First-principles data

An O atom (bonded to 4 In; 3.99 Å from the defect) at an O vacancy holding one H (charge +1; as H on metal; the missing O was bonded to 4 In; nearest metals In at 2.2 Å, In at 2.3 Å, In at 2.5 Å, In at 2.7 Å and Zn at 2.9 Å) in amorphous In-Zn oxide (In:Zn = 5:1) was studied in HSE06 on r2SCAN geometries (remark: such values missed their lab check; a learned potential made the glass), where its ¹⁷O quadrupole coupling C_Q (eQV_zz/h) equals 1.58 MHz.
Within PBE0-D3(BJ)//ωB97X-D3(BJ), the gas-phase dissociative electron attachment e⁻ + Zn(allyl)Me → ZnMe + allyl⁻ (remark: not checked against measurements) is found to have a thermodynamic threshold (T = 0 K) of 1.91 eV.
Within LAK on r2SCAN geometries, an O atom (bonded to 2 In and 1 Ga at 1.87 to 2.23 Å) in amorphous In-Ga-Zn oxide (In:Ga:Zn = 5:1:3) (defect-free, quenched sample 1) (remark: such values missed their lab check; a learned potential made the glass) is found to have a ¹⁷O quadrupole coupling C_Q (eQV_zz/h) of 3.48 MHz.
An ordered monolayer of the carboxylic acid C3H6O2 (R-COOH → RCOO* + ½ H2, R = ethyl) on clean Cu(111) was studied in r2SCAN+rVV10 on rev-vdW-DF2 geometries (remark: this kind of calculation missed its lab check), where its grafting density giving the lowest per-molecule energy (of 3.64, 4.55 and 5.21) equals 4.55 molecules/nm².
Within ωB97M-V//ωB97X-D3(BJ), the gas-phase dissociative electron attachment e⁻ + SiH3(StBu) → SiH2(StBu) + H⁻ (remark: not checked against measurements) is found to have a thermodynamic threshold (T = 0 K) of 3.04 eV.
an isolated Cl⁰–Zn⁰ atom pair (lowest electronic state found, head-on collision, by centre-of-mass energy) was studied in scalar-relativistic r2SCAN (remark: not checked against measurements), where its r_min(E = 1 eV) equals 1.639 Å, its r_min(E = 3 eV) equals 1.559 Å, its r_min(E = 10 eV) equals 1.398 Å, its r_min(E = 30 eV) equals 1.188 Å, its r_min(E = 100 eV) equals 0.919 Å and its r_min(E = 300 eV) equals 0.700 Å.
The reaction NH3(g) → NH2* + H* (dissociative adsorption) at two neighbouring atoms of a step's edge (bare Si and bare Si) on otherwise H-passivated 4H-SiC(000-1) surface with bilayer-high steps (2.62 nm² cell) was studied in HSE06-D3(BJ)//r2SCAN+rVV10 (remark: r2SCAN+rVV10 missed its lab check on barriers; a spin crossing wasn't calculated), where its Ea (relative to the adsorbed state) equals 0.04 eV and its reverse barrier equals 2.35 eV.
O-deficient, Be-doped monoclinic ZrO2 (P21/c), 3.12% of cation sites holding Be and 1.56% of O sites empty for charge neutrality (clamped to the polar phase's (001) plane at +2% biaxial strain, in its own lowest orientation, one quasi-random Zr31BeO63 cell) was studied in PBEsol (remark: not checked against measurements), where its average clamped static dielectric constant equals 20.2, its εr,⊥ (static, clamped), long axis and twofold axis in the film's plane equals 22.4, its mean electronic dielectric constant equals 5.20, its lowest principal static dielectric constant at constant strain equals 17.1, its intermediate principal value of the clamped static dielectric tensor equals 21.1 and its largest principal static dielectric constant at fixed strain equals 22.4.
interstitial H at the Σ3 (111)[1-10] symmetric tilt grain boundary in fluorite NiSi2 (most stable interstitial site, one solute atom per 0.88 nm²) was studied in r2SCAN (remark: not checked against measurements), where its ΔE_seg (bulk interstitial reference in NiSi2, negative = segregation favored) equals -1.59 eV.
Within ωB97M-V//ωB97X-D3(BJ), gaseous C4F6 (SMILES FC1(F)[C]C(F)(F)C1(F)F) (remark: not checked against measurements) is found to have an adiabatic electron affinity of 3.14 eV.
Within ωB97M-V//ωB97X-D3(BJ), the gas-phase dissociative electron attachment e⁻ + GaH2(NMe2) → GaH2 + NMe2⁻ (remark: not checked against measurements) is found to have a thermodynamic threshold (T = 0 K) of 2.93 eV.
The reaction O-H* + AsH3 → O-AsH2* + H2 on amorphous SiO2 with 4.1×10¹⁴ OH/cm² (1.45 nm² cell, gas at 10 Pa) was studied in transition-state theory on rev-vdW-DF2//r2SCAN+rVV10 (remark: this method missed its lab check on sticking probabilities; one patch of a glass that a learned potential made; the slab has a lower form; with estimated vibrations), where its Arrhenius activation energy of the surface reaction starting from the adsorbed state at 250 °C equals 2.47 eV, its log10(k/s⁻¹) from the adsorbed state at 250 °C equals -11.8, its log10(k_rev/s⁻¹) at 250 °C equals -4.7 and its log10 of the reaction probability per impingement at T = 250 °C equals -23.7.